Computed values

## monoclinic NbLu<sub>2</sub>LiO<sub>6</sub> [P2<sub>1</sub>/c]
hybrid DFT (HSE06) results
shortest distance from Lu to its first shell of neighbours: 2.173 Å
longest distance from Lu to its first shell of neighbours: 2.765 Å

## tetragonal ordered Mg<sub>0.4</sub>Hg<sub>0.6</sub>Se [I-4m2]
DFT-PBEsol results
calculated band gap: 0.19 eV

## trigonal NiSr<sub>3</sub>As<sub>2</sub>O<sub>9</sub> [P-3m1]
r2SCAN+SOC results
magnetic moment: 0.13 μB/atom

## AgFe2SbTe4 [Aem2], +1.2% biaxial strain in the (001) plane
DFT-PBEsol results
density of states within about 0.4 eV of the Fermi level: 0.792 states/eV per atom
spin polarisation near the Fermi level: 4.11 %
largest spin moment on one atom: 2.694 μB
energy relative to the unstrained cell: 1.033 meV/atom
mean in-plane stress, positive in tension: 0.445 GPa

## monoclinic Bi<sub>3</sub>SbS<sub>3</sub> [P2<sub>1</sub>/m]
DFT (r2SCAN) results
electron effective mass: 0.16 m_e

## Ag2NiAu [P4/mmm], at 1.5 GPa
MVS results
remark: doubtful: the average over energy may be far from the value at the Fermi level itself, and can even change the other way
density of states within about 0.2 eV of the Fermi level: 0.597 states/eV per atom

## monoclinic C<sub>22</sub>H<sub>14</sub>N<sub>2</sub>O<sub>2</sub>S [C2/c], ε<sub>biax</sub> = +1.6% in the (100) plane
HSE06+D3(BJ) results
remark: doubtful
hole mass (harmonic mean over directions): 5.551 m_e

## rhombohedral Cr<sub>4</sub>LaSe<sub>8</sub> [R-3m], ferromagnetically ordered
HSEsol results
magnetic moment: 0.86 μB/atom